We ran r²SCAN on tetragonal Hg5In2S8 [I-4m2] and found that its crystallographic density D_x is 6.36 g/cm³, its energy relative to competing phases is 40 meV atom⁻¹ and its cohesive energy of the solid is 2.44 eV per atom.